Computed values

formula	symmetry	theory	calculated band gap [eV]
BeMg3SeTe3	Cm	DD-PBE0	3.16